Computed values

Crystal  Case  Functional  Remark  Result
alpha-cristobalite SiO<sub>2</sub> (101) surface carrying 4.9 × 10¹⁴ single silanols/cm²  band of the symmetric Si-O stretch of O bonded to two Si (mixed with the motion of the slab's own bonds; one mode per cell) at the reacting site after the step O-H* + SiPh(OMe)3 → O-SiPh(OMe)2* + MeOH, supercell cross-section 1.6 nm²  r²SCAN+rVV10  not checked against measurements; the product may have lower forms; less sure, as it couples to atoms that were held  infrared intensity per cell for polarization perpendicular to the surface 1.0 km/mol
amorphous InGaZnO<sub>4</sub> surface model (OH coverage = 6.9 nm⁻²)  band of the antisymmetric deformation of SiH3 bonded to O (the lower in wavenumber of 2 such; one mode per cell) at the reacting site before the step O-SiH3* + H2O → O-SiH2(OH)* + H2 (earlier: SiH3(NiPr2) binds at O-H and loses NiPr2 as HNiPr2), supercell cross-section 1.2 nm²  GGA-PBEsol  not checked against measurements; one small patch, and a learned potential made the glass; rough, from few k-points  IR band intensity per simulation cell (sum over both field directions parallel to the surface) 130 km/mol